DFT results

optB88-vdW gives SnS2O6 in P-3m1, #164 (remark: doubtful) a m_h* (harmonic average over directions) of 2.475 m₀.

r²SCAN predicts that Sc2InSe in R-3m (+1.5% uniaxial strain along [11-20]) has a mean atomic volume of 23 Å^3/atom.

r²SCAN predicts that Al3RuTi in P3m1, #156 has a mean atomic volume of 17 Å^3/atom.

PBEsol predicts that ZrCo2Sb2 in P-3m1 has a near-Fermi-level density of states (DOS, window half-width ≈ 0.2 eV) of 0.783 states/eV per atom.

PET-OMAD-S (machine-learned potential) gives PtNiNb2 in Pmm2, #25 (at 2 GPa) a mean atomic volume of 15 Å^3/atom.

PBEsol gives Ba4CaTe5 in R-3m (+3% biaxial strain in the (0001) plane) a calculated minimum vertical band gap of 1.820 eV.

HSEsol predicts that Sr2CaPBi in P4/mmm (at 3 GPa) has a calculated VBM–CBM gap of 0.4 eV.

SCAN predicts that Mo4RhPt in F-43m (on the lattice of Cr4RhPt) has a calculated VBM–CBM gap of 0.0 eV.